With transition-state theory on optB88-vdW//r2SCAN+rVV10, we obtain for the reaction O-H* + Hf(OtBu)4 → O-Hf(OtBu)3* + tBuOH (Hf(OtBu)4 = tetrakis(tert-butoxo)hafnium) at a full inhibitor layer of (dimethylamino)trimethylsilane (bound by SiMe3(NMe2) + H* → SiC3H9* + C2H7N; 2.8 per nm²), less one molecule per cell, on non-crystalline SiO2 with 4.1 surface OH groups per square nanometer (in-plane cell area 1.45 nm², pressure of the gas 10 Pa) (remark: not checked against measurements; one patch of a glass that a learned potential made; the slab has a lower form; with estimated vibrations) a log10 of the rate constant of desorption of the gaseous product in s⁻¹ (250 °C) of 12.6.